DFT results

formula & space group & functional & result \\
\hline
Sr$_2$Mg$_5$As$_3$N$_2$ & I4/mmm, no. 139 & DFT (r2SCAN) & occupation n_4s per As atom 1.8; occupied As 4s band centre relative to E$_F$ -9.61 eV; occupation n_4p per As atom 4.8; occupied As 4p band centre relative to E$_F$ -1.36 eV; occupation n_2p per N atom 5.0; occupied N 2p band centre relative to E$_F$ -2.11 eV \\
C$_6$H$_8$Cl$_4$N$_4$Pt & C2/c, no. 15 & r2SCAN+rVV10 & hole effective mass at 4° from [101] 7.7 m0; hole eff. mass (b direction) 30 m0; hole eff. mass (23° from a) 44 m0 \\